Simulation summary

pristine Ir(111), surface Ir atom (bonded to 9 Ir, and to B of the adsorbate; 0.1 Å above the adsorbate-free surface's top heavy atom; one of 2 alike) beside the adsorbed product of the step BCl3 → BCl2* + Cl*, surface coverage 0.98 nm⁻² by r2SCAN ΔSCF on r2SCAN+rVV10 geometries (remark: its lab check passed, but had no case like this; the product may have lower forms) => Fermi-referenced Ir 4f7/2 XPS binding energy calibrated to a single measured peak 60.29 eV, ΔEB(Ir 4f7/2) relative to the substrate line -0.52 eV, initial-state Ir 4f7/2 chemical shift referenced to the substrate signal -0.63 eV, Ir 4f7/2 final-state shift vs. the substrate line 0.11 eV
amorphous SiO2 with 2.1 OSiMe3/nm² and 2.1 OH/nm², band of the antisymmetric C-H stretch of CH3 bonded to Si (18 modes per cell), 1.5 nm² supercell by DFT (PBEsol) (remark: such values missed their lab check in r2SCAN+rVV10; one small patch, and a learned potential made the glass) => intensity-weighted band center in the harmonic approximation 3040 cm^-1
Gd/Ta co-doped tetragonal HfO2 (P42/nmc) with 12.5% Gd and 12.5% Ta on the cation sites, zero external stress, random alloy modelled by one Hf24Gd4Ta4O64 SQS by r2SCAN+rVV10 => mean qB(Gd) 2.23 e, mean qB(Hf) 2.74 e, mean qB(Ta) 3.00 e, mean qB(O) -1.35 e
gas-phase reaction Ir(acnac)3 → Ir(acnac)2 + acnac, acnac: 4-methylamino-3-penten-2-onato by ωB97M(2)//PBE0-D3(BJ) (remark: not checked against measurements) => bond-breaking enthalpy at 298 K 340.1 kJ mol⁻¹
trilayer WSe2–MoSe2–WSe2 stacked AbA–BcB–CbC from the bottom up, site letters run upward, cations lowercase and anions uppercase, layers constrained to equal in-plane lattice constants by optB86b-vdW (remark: not checked against measurements) => van der Waals gap between the facing atomic planes of layers 1 and 2 from the bottom 3.180 angstrom, van der Waals gap between the facing atomic planes of layers 2 and 3 from the bottom 3.181 angstrom
gaseous WCl5(NCO), name: pentachloro(isocyanato)tungsten by ωB97X-D3(BJ) => Hirshfeld charge on W 0.63 e, Hirshfeld partial charge on each chlorine atom -0.11 e, Hirshfeld charge on the isocyanato ligand -0.11 e
Zr5Pb3Si in P6_3/mcm, #193, r2SCAN-optimized geometry by LAK + Boltzmann transport with a constant mean free path (remark: the same calculation in r2SCAN missed its lab check; the mean Hall coefficient's sign depends on the scattering that is assumed) => normal Hall coefficient at 295 K (low field along a, negative for n-type conduction) 0.444 ×10⁻¹⁰ m³/C, initial slope dρ_H/dB of the ordinary Hall resistivity at 295 K for B ∥ c (negative if electron-like) 3.49 ×10⁻¹⁰ m³/C, direction-averaged initial slope dρ_H/dB of the ordinary Hall resistivity at 295 K (negative if electron-like) 1.46 ×10⁻¹⁰ m³/C
InGaZnO4 in a low-density amorphous state at 5.24 g/cm³, In atom (bonded to 5 O at 2.06 to 2.27 Å), defect-free quenched configuration #4 by HSE06 on r2SCAN geometries (remark: such values missed their lab check, which had only other elements; a learned potential made the glass) => QCC C_Q for In-115 -246 MHz
gas-phase dissociation SiMe(OEt)⁻ → SiMe⁻ + OEt by ωB97M-V//ωB97X-D3(BJ) (remark: not checked against measurements; a structure keeps a stray imaginary mode; more diffuse functions might bind the anion more; the ion is at best metastable) => ΔE_diss(0 K) 4.00 eV
P–F bond cleavage in [PH(O)2-F]⁻ by OH⁻ in aqueous solution, with 3 extra water molecules treated explicitly, 1 mol L⁻¹ etchant, direct pathway involving no adduct by ωB97M-V/SMD//B3LYP-D4 (remark: this method missed its lab check; the change with temperature is unreliable; continuum solvation is poor at so high a charge) => Δ‡G at 80 °C (greatest increase from the reactants or any preceding local minimum) 91.0 kJ mol⁻¹, log10 of the per-bond transition state theory rate in s⁻¹ at 80 °C in 1 M etchant -0.6
BaCd11 in I4_1/amd, #141, r2SCAN-optimized geometry by DFT (PBEsol) => specific Sharvin conductance, (001) plane 0.221 ×10¹⁵ S/m², specific Sharvin conductance, (100) plane 0.264 ×10¹⁵ S/m², specific Sharvin conductance, (110) plane 0.258 ×10¹⁵ S/m², specific Sharvin conductance, (101) plane 0.243 ×10¹⁵ S/m², specific Sharvin conductance, (111) plane 0.253 ×10¹⁵ S/m²
aq. HO2⁻ oxidation of SiH2F-GeH3 (Si-Ge bond, cluster model for SiGe), 3 extra explicit H2O, [etchant] = 1 M, multistep oxidation pathway by DLPNO-CCSD(T)/CBS//B3LYP-D4 plus ωB97M-V/SMD solvation (remark: this method missed its lab check; the change with temperature is unreliable; another path, with a much lower barrier, may be taken instead; ωB97M-V's barriers for Ge and SiGe are far above those from measured etch rates) => log10 of the per-bond transition state theory rate in s⁻¹ at 80 °C in 1 M etchant 8.3